At the PBEsol level, AcLuSe3 in Cmcm shows a lowest zone-center optical phonon frequency (negative if imaginary) of 47.96 cm^-1.

According to EAM (force field), Ag1 Cu2 Ta1 in P-6m2, No. 187 has a lowest zone-center optical phonon frequency (negative if imaginary) of 41.97 cm^-1.

According to rSCAN, hawleyite (CdS) (+1.5% [111] uniaxial strain) has a calculated minimum direct band gap of 1.305 eV. As measured, unstrained CdS (cubic, F-43m) has a band gap of 2.5 eV (298 K).

According to HSE06, Cu3Al in P4/mmm (remark: doubtful: it includes the strain energy of another functional's geometry) has a heat of formation of -0.18 eV per atom. Experimentally, Cu3Al (phase not stated) has a formation enthalpy of -16.8 kcal/mol (298 K).